Computed values

bare Mo(110) surface relative to amorphous SiO2 with 4.1 OH nm⁻², initial uptake of Mo(CO)6 after the inhibitor 1,3-dimethylimidazol-2-ylidene (100 Pa; a full layer wherever it stays), p_precursor = 10 Pa
functional: transition-state theory on rev-vdW-DF2//r²SCAN+rVV10 (no better than guessing on published processes)
remark: this method missed its lab check on sticking probabilities; first steps on ideal surfaces, not a film's selectivity; one patch of a glass that a learned potential made; the slab has a lower form; this approach missed its lab check on selectivity; uptake on Mo(110) may be too high; uptake on SiO2 may be too high
log10 of the Mo(110)/SiO2 uptake rate ratio at 150 °C: -8.9
log10 of the Mo(110)/SiO2 uptake rate ratio at 250 °C: -7.9
log10 of the Mo(110)/SiO2 uptake rate ratio at 350 °C: -7.2